{"formula": "Sn2Ge2SeS2Te", "sg": "Pm", "xc": "HSE06", "remark": "doubtful: it includes the strain energy of another functional's geometry", "Sn2Ge2Se3Te–Sn2Ge2S3Te mixing energy (Pm endmembers as reference) [meV per atom]": 1.990}